Calculated properties

According to GFN1-xTB (tight binding), ordered Si₀.₅Ge₀.₅ [#51] has a Hill shear modulus of 39.13 GPa, a Young's modulus (Voigt–Reuss–Hill average) of 100.5 GPa, a Voigt-Reuss-Hill Poisson ratio ν_VRH of 0.284, an empirically estimated Vickers hardness of 5.909 GPa, a polycrystalline longitudinal elastic wave velocity v_l of 5.984 km s⁻¹ and a S-wave velocity of the polycrystalline material of 3.288 km s⁻¹.